formula	symmetry	case	functional	mean outward shift of the defect site's first shell of neighbours [Å]	largest shift of a host atom [Å]
tetragonal Al1 Cu1 Ti2	P4/mmm, #123	neutral Ti-on-Cu antisite, 32-atom cell	DFT-PBEsol	0.044	0.071
Co4GeSi3	R3	neutral Ge vacancy, 32-atom cell	DFT-PBE	-0.051	0.124
MgYAg	P31m	neutral Ag-on-Y antisite, 27-atom cell	DFT-r2SCAN	-0.095	0.240
In3GaSe3S	P3m1	neutral In vacancy (next to 1 In and 3 Se), 32-atom cell	r2SCAN+D3(BJ)	0.058	1.290
In3AlO6	R3	neutral In vacancy (site 2 of 3), 40-atom cell	DFT-PBE	0.178	0.383
Nb2CAs MAX phase	P63/mmc, #194	neutral vacant C site, 32-atom cell	DFT-r2SCAN	0.025	0.037
orthorhombic Si4 Ta1 Ti1	F222, #22	neutral vacant Ti site, 36-atom cell	DFT-PBEsol	-0.027	0.137
monoclinic Al1 In2 N6 Sc3	Cm, #8	neutral vacant N site (next to 4 In and 2 Sc), 36-atom cell	DFT-PBEsol	-0.001	0.099
trigonal Bi3 Se1 Te2	P3m1, #156	neutral vacant Bi site (site 3 of 6), 36-atom cell	PBE+D3(BJ)	-0.096	0.233
rhombohedral B1 Ga1 P2	R3m, #160	neutral vacant P site (next to 3 B and 1 Ga), under +1% of biaxial strain in the (0001) plane ({111} on the underlying cubic axes), 28-atom cell	DFT-PBE	0.226	0.605
RuNiAl2	P4/mmm	neutral Al-on-Ru antisite, 32-atom cell	DFT-PBE	0.033	0.109
rhombohedral lithium hexafluoroniobate	R-3, #148	neutral vacant Li site, 32-atom cell	DFT-PBEsol	0.045	0.143
tetragonal Al3 Co1 Cu2	P4/mmm, #123	neutral vacant Al site (next to 6 Al and 8 Cu), 24-atom cell	DFT-PBEsol	-0.080	0.142
rhombohedral Bi1 Sb1 Te3	R3m, #160	neutral vacant Sb site, 35-atom cell	PBE+D3(BJ)	-0.030	0.130
tetragonal As3 Ga1 In2	I-4m2, #119	neutral As-on-Ga antisite, 30-atom cell	DFT-PBEsol	0.119	0.124
monoclinic As2 In5 P3	Cm, #8	neutral vacant As site (site 2 of 2), 30-atom cell	DFT-PBEsol	-0.308	0.437
TaNb3N4	Pmm2	neutral Nb vacancy (site 1 of 3), 32-atom cell	DFT-PBEsol	0.072	0.095
HfZrSe2Te2	P2/m	neutral Zr vacancy, 24-atom cell	PBE+D3(BJ)	-0.152	0.367
Na7Al3O8	P-1	neutral Na vacancy (site 4 of 7), 36-atom cell	DFT-r2SCAN	0.200	0.307
SnGe7	P3m1	neutral Ge vacancy (site 5 of 7), 32-atom cell	DFT-PBEsol	-0.302	0.381
NbWSe4	P-6m2	neutral Se-on-W antisite, under -2.4% of biaxial strain in the (0001) plane, 24-atom cell	PBE+D3(BJ)	0.098	0.169
trigonal caesium hexafluorohafnate	P-3, #147	neutral vacant Cs site, 27-atom cell	DFT-PBEsol	0.075	0.179
trigonal Ag1 Li1	P3m1, #156	neutral vacant Li site (site 1 of 2), 36-atom cell	DFT-PBE	-0.025	0.062
GaAlSb2	R3m	neutral Al-on-Sb antisite (next to 3 Al and 1 Ga), 28-atom cell	DFT-PBE	-0.113	0.181